First-principles data

formula; case; functional; remark; relative energy (vs. this slab's lowest-energy structure found) [meV per cation]
free-standing HfO2 slab (parent phase: tetragonal P42/nmc, orientation: (110), cation layers: 6); indices based on a 3.6 × 3.6 × 5.2 Å unit cell, +1.5% in-plane biaxial strain, no adsorbates, symmetry imposed; r2SCAN+rVV10; "not checked against measurements; keeps its phase only while its symmetry is held"; 231